First-principles data

rev-vdW-DF2 gives the band of the rock of NH2 bonded to Si (the higher in wavenumber of 2 such; one mode per cell) at the reacting site after the step N-H* + Hf(NMe2)4 → N-Hf(NMe2)3* + HNMe2 on (10-10) face of beta-Si3N4 carrying 4.5 NH2 sites and 4.5 NH sites per nm² (1.3 nm² cell) (remark: such values missed their lab check in r2SCAN+rVV10; the product may have lower forms) a harmonic vibrational wavenumber ν̃ of 913 1/cm.
r2SCAN gives Zn2SnO4 (P4122) with Si on 3.12% of the Zn sites (7.7×10²⁰ cm⁻³) (periodic array of neutral dopants, site beside 4 O, at the undoped r2SCAN lattice, site symmetry 2, no spin-orbit coupling) (remark: the same calculation in HSE06 missed its lab check; another form is close in energy, and other methods may prefer it) a calculated carrier-induced bandgap shift at matched electron density (undoped host, uniform neutralising background) of -0.021 eV, a shift of the absorption edge to higher energy in the dopant-free host with the same number of extra electrons in jellium of 1.361 eV, a Drude effective mass of the pure host with as many conduction electrons on a homogeneous positive background of 0.469 m_0 and an unscreened ωp of the jellium-compensated pristine host at equal electron concentration of 2.13 eV.
r2SCAN predicts that HfSi2 [#63] (C49 structure, axes c < a < b, in shear on (010) along [100], other stresses relaxed) has a true stress in shear at 21% strain of 15.8 GPa and a true stress in shear at 22.8% strain of 15.7 GPa.
optB88-vdW//rev-vdW-DF2 gives HCl* → Cl* + H*, RhAl(110), Al/Rh-terminated, 6.9 Cl·nm⁻² pre-adsorbed (1.01 nm² cell) (remark: the same calculation in rev-vdW-DF2 missed its lab check on clean surfaces' barriers; an adsorbed state may be short-lived) an activation barrier relative to the adsorbed reactant of 0.33 eV.
r2SCAN predicts that a Ga atom (bonded to 5 O; 3.81 Å from the defect) at an O vacancy holding two H (charge 0; as two H on metals; the missing O was bonded to 1 In and 2 Ga; nearest metals Ga at 1.8 Å, In at 2.2 Å, Ga at 2.4 Å, Ga at 3.4 Å and Ga at 3.8 Å) in amorphous phase of In-Ga-Zn-O with 2:3:1 cation stoichiometry (remark: such values missed their lab check; a learned potential made the glass) has a ⁷¹Ga quadrupole coupling constant (C_Q) of -34.3 MHz and an EFG asymmetry parameter η of 0.51.
LAK on r²SCAN geometries predicts that the 3C polytype of SiC (F-43m) with lead substituting for 6.25% of the carbon at a dopant density of 3.0×10²¹ cm⁻³ (periodic array of neutral dopants, at the undoped r2SCAN lattice, no spin-orbit coupling) (remark: not checked against measurements) has a calculated undoped host band gap of 2.134 eV.
r²SCAN on HSE06 geometries gives hafnium on the silicon site next to sulfur on the oxygen site in alpha-quartz SiO2 [#154] (charge -1, spin 1/2, about C1 symmetry, nucleus: Si with 3 O at 1.64 to 1.66 Å and 1 S at 2.06 Å, 3.03 Å from the atom with the most spin) (remark: this charge is never the stable one) an atomic spin population (Voronoi partitioning) of 0.197 electrons.
r²SCAN on HSE06 geometries gives lithium on the gallium site next to manganese on the gallium site in wurtzite GaN (charge 0, spin 1, about Cs symmetry, nucleus: Li with 4 N at 1.98 to 2.27 Å, part of the defect, 3.24 Å from the atom with the most spin) an isotropic HFCC of ⁷Li of 0.46 MHz, a dipolar HFCC A_dip of ⁷Li (A∥ = A_iso + 2A_dip) of 0.88 MHz, an e²qQ/h for ⁷Li of -0.27 MHz and an atomic spin population (Voronoi partitioning) of 0.003 electrons.